Computed values

a free-standing (110) film of 10 cation layers cut from rock salt (Fm-3m) MgO, 2×2 cell, with 2 × (O added as a peroxide) on each face per 50 Å² cell by one-shot HSE06 on r²SCAN+rVV10 orbitals and geometries (remark: not checked against measurements) -> surface formation energy (mean of both faces, relative to the crystal and free O2 at 0 K) 2.21 J m-2, energy relative to the bulk rock salt (Fm-3m) phase and free O2 at 0 K 342.4 meV per cation, ΔE per O added as peroxide (from bare film + O2, ΔE < 0 favourable) -0.305 eV, ionisation potential shift relative to the clean slab (measured from the bulk valence band maximum, averaged over the two faces) 0.21 eV
m-ZrO2, Fe_Zr, charge 0, spin 2, about C1 symmetry, nucleus: Fe with 6 O at 1.82 to 2.31 Å, part of the defect and with the most spin by DD-PBE0 on HSE06 geometries (remark: the ground state is unsure) -> net spin within the atom's Voronoi cell 3.651 electrons
amorphous HfO2 with 6.7 OH per 100 Å² of surface, reaction [C4H10O3Si]H* + HfCp(NMe2)3 → [C4H10O3Si]Hf(C5H5)(NMe2)2* + HNMe2 (HfCp(NMe2)3 = (cyclopentadienyl)tris(dimethylamido)hafnium) at a full inhibitor layer of butyltrihydroxysilane (bound by Si(nBu)(OH)3 + OH* → SiC4H11O3* + H2O; 4.2 per nm²), 10 Pa gas pressure, 1.19 nm² cell by transition-state theory on rev-vdW-DF2//r²SCAN+rVV10 (remark: not checked against measurements; from a constrained structure, not a true saddle; one patch of a glass that a learned potential made; the reference layer relaxed to a lower form; the separated products may be too high; with estimated vibrations) -> log10 of the net turnover frequency in s⁻¹ at 150 °C, neglecting competing reactions -8.4, log10 of the net turnover frequency in s⁻¹ at 250 °C, neglecting competing reactions -8.1, log10 of the net turnover frequency in s⁻¹ at 350 °C, neglecting competing reactions -8.0
α-quartz SiO2 (P3_221, no. 154), nearest-neighbor As_Si–P_Si pair, charge -1, spin 1/2, about C1 symmetry, nucleus: O with 1 P at 1.45 Å, 2.76 Å from the atom with the most spin by HSE06 (remark: this charge is never the stable one) -> net p-electron spin within the atom's projector augmented-wave sphere 0.014 electrons
Janus WSSe (Se-W-S from bottom to top) on monolayer WSe2 with AbA BaB stacking, bottom-up stacking notation, uppercase anions, strained into a commensurate 1×1 cell by rev-vdW-DF2 in Quantum ESPRESSO on VASP's geometries (remark: not checked against measurements; a Janus layer's step is sensitive to this code's pseudopotentials) -> Δφ (electrostatic potential in vacuum, above minus below) -640.4 mV
NH2 adsorbed on Rh(111), 1.01 nm² surface supercell by rev-vdW-DF2 -> mean energy of formation per adsorbate from NH3(g) and H2(g) at 1.0 per nm² -0.48 eV, mean energy of formation per adsorbate from NH3(g) and H2(g) at 4.0 per nm² -0.41 eV, mean energy of formation per adsorbate from NH3(g) and H2(g) at 6.0 per nm² -0.34 eV, mean energy of formation per adsorbate from NH3(g) and H2(g) at 7.9 per nm² -0.31 eV, mean energy of formation per adsorbate from NH3(g) and H2(g) at 11.9 per nm² 0.07 eV
single adsorbed iridium atom on (100)-oriented copper strained 1.5% in biaxial tension by PBEsol (remark: the same calculation in r2SCAN+rVV10 missed its lab check on metal adatoms) -> adsorption energy relative to the free atom (negative = bound) -5.808 eV
diamond cubic Si (Fd-3m), N on Si's site next to interstitial H, charge 0, C3v symmetry by r²SCAN -> H–Si bond length at the defect (64-site supercell, single k-point) 1.473 Å, average distance between the defect N and its 3 neighbouring Si atoms in a supercell of 64 lattice sites sampled at a single k-point 1.844 Å, net μ_spin 0 μ_B